Computed values

Within r2SCAN, NbO2 (Pbca) is found to have a field gradient Vzz (Nb) of -6.63 ×10²¹ V/m², a field gradient's asymmetry (Nb) of 0.34, a quadrupole coupling size (Nb) of 51.3 MHz and a highest NQR line (Nb) of 8.47 MHz.

Within r2SCAN, hafnium nitride (Hf6N) (P-31m) is found to have a field gradient Vzz (Hf) of -16.7 ×10²¹ V/m², a field gradient's asymmetry (Hf) of 0.27, a quadrupole coupling size (Hf) of 1357 MHz, a highest NQR line (Hf) of 289 MHz, a field gradient Vzz (N) of -0.36 ×10²¹ V/m² and a field gradient's asymmetry (N) of 0.00.